Computed values

| compound | space group | functional | result |
|---|---|---|---|
| Li2B3O4N | Pm | r²SCAN | ρ 3.04 g/cm3; energy relative to competing phases 86 meV per atom; cohesive energy per atom 6.03 eV/atom |
| MoSbO$_5$ | Cc | r2SCAN+rVV10 | volume per atom 12.2 Å³ per atom |
| Ni$_2$WO$_4$(O$_2$) | Pc | r2SCAN+U | ρ 7.16 g/cm3 |
| ZrTi$_2$Mo$_{18}$Se$_{24}$ | P$\bar{1}$ | r²SCAN | ρ 6.68 g/cm3; energy relative to competing phases -17 meV per atom; cohesive energy per atom 4.68 eV/atom |